{"compound": "Ti2Mn", "space_group": "I4/mmm", "method": "r²SCAN, for its lowest face", "specific surface energy [J m⁻²]": 1.55, "work function [eV]": 3.65}
{"compound": "kullerudite (nickel diselenide)", "system": "(010)-oriented surface", "method": "DFT-r2SCAN", "r2SCAN-calculated energy of nondissociative adsorption of CH4 [eV]": -0.08}
{"compound": "Li3Zn2Ga9", "space_group": "Immm", "system": "(013)-oriented surface", "method": "DFT-r2SCAN", "r2SCAN-calculated energy of nondissociative adsorption of H2O [eV]": -0.74}
{"compound": "gadolinium barium copper oxide (Ba2GdCu3O7)", "space_group": "Pmmm", "method": "r²SCAN+U", "mean atomic volume [Å³ per atom]": 13.5}
{"compound": "Fe5Pt", "space_group": "Cmmm", "system": "(110) surface", "method": "DFT-r2SCAN", "surface energy [J m⁻²]": 2.45}
{"compound": "CdI2-type silicon(IV) sulfide", "space_group": "P-3m1", "method": "optB86b-vdW", "magnetic moment per atom [μ_B/atom]": 0.00}
{"compound": "Sr16Ge15NbO48", "space_group": "Fm-3m", "method": "DFT-HSE06", "magnetic moment per atom [μ_B/atom]": 0.00}
{"compound": "Co2RuSn2", "space_group": "Pmma", "method": "DFT-r2SCAN", "magnetic moment per atom [μ_B/atom]": 0.64}
{"compound": "In2Te", "space_group": "P-3m1", "system": "(01-11)-oriented surface", "method": "DFT-r2SCAN", "work function [eV]": 3.72}
{"compound": "Cd7ZnTe8", "space_group": "F-43m", "method": "r²SCANh", "mean atomic volume [Å³ per atom]": 34.2}
{"compound": "Ag2HgSiSe4", "space_group": "I-42m", "method": "r²SCAN+rVV10", "mass density [g/cm3]": 6.21, "signed distance to the hull of all other phases (positive above) [meV/atom]": 29, "cohesive energy Ec [eV/atom]": 3.13}
{"compound": "ZnMoTeO6", "space_group": "P21212", "measured": "density = 5.3 g/cm³ (orthorhombic, directly measured, not from cell)", "method": "r²SCAN+D4", "mass density [g/cm3]": 5.38, "signed distance to the hull of all other phases (positive above) [meV/atom]": 7}
{"compound": "Y4Mg3In", "space_group": "R-3m", "method": "DFT-r2SCAN", "magnetic moment per atom [μ_B/atom]": 0.00}
{"compound": "Hf3Ti2Ge3", "space_group": "P63/mcm", "system": "(11-22)-oriented surface", "method": "DFT-r2SCAN", "surface energy [J m⁻²]": 2.05}
{"compound": "ordered Mg0.5Cd0.5O", "space_group": "R-3m", "method": "a fit to the RPA's screening (on r²SCAN's bands)", "inverse screening length [Å⁻¹]": 1.45}
{"compound": "Y2PtS", "space_group": "Cmcm", "system": "neutral vacancy on the Pt sublattice (V_Pt)", "method": "DFT-r2SCAN", "vacancy-induced Δμ_tot [μB]": 0.56}